First-principles data

* tetragonal Cs1 Fe1 H4 Rb1 in I4̄m2: PBEsol+SOC (remark: doubtful: it includes the strain energy of another functional's geometry) energy of mixing from Cs2FeH4 and Rb2FeH4 in the I4/mmm structure 4.954 meV/atom